First-principles data

| Compound | System | Functional | Remark | new F–Mo bond length in the product [Å] | new Ge–O bond length in the product [Å] |
|---|---|---|---|---|---|
| MoO3(010) (α phase, bare surface) | ligand transfer O* + GeF4 → O-GeF3* + F*, which hands F to a top Mo atom (originally bonded to 6 O), periodic surface cell, 1.29 nm² in area | r2SCAN+rVV10 | the slab may be too thin | 1.98 | 1.77 |